First-principles data

- amorphous In-Ga mixed oxide with a molar In-to-Ga ratio of 1:5, O atom (bonded to 3 Ga at 1.86 to 2.24 Å), undefected host, quenched structure no. 8: HSE06 on r²SCAN geometries (remark: such values missed their lab check; a learned potential made the glass) C_Q (e²qQ/h) of ¹⁷O 5.95 MHz